MgPtO3 (P6322) by DFT-HSE06 → ΔEf -1.2 eV atom⁻¹
ZnY2SnN4 (I-42m) by rVV10 → computed band gap 0.5 eV
AgIn2LaBi2 (P-3m1) by DFT-PBEsol → atomic volume 27 Å3/atom
CoO (P63mc) by DFT-PBEsol (remark: not the ground state) → largest local magnetic moment (spin contribution) 1.033 μ_B; vs observed: CoO (NaCl type, Fm-3m): ordered moment 3.8 μB (for Co, extrapolated to 0 K)
Au2HgSiS3Se (Cm) by GW (G₀W₀@HSE06) → computed smallest direct gap 1.535 eV, median optical transition energy E_med 5.839 eV
CrNi2Al (Pm-3m) by MS-PBEl (remark: not the ground state; doubtful: it includes the strain energy of another functional's geometry) → ΔEf -0.2 eV atom⁻¹
SrSn2NiF8 (P2/m) by DFT-PBEsol → hole conductivity effective mass (directional harmonic mean) 1.228 mₑ, largest local magnetic moment (spin contribution) 1.642 μ_B
NiTa3Nb2Ru6 (P4mm) by DFT-r2SCAN → ΔEf -0.3 eV atom⁻¹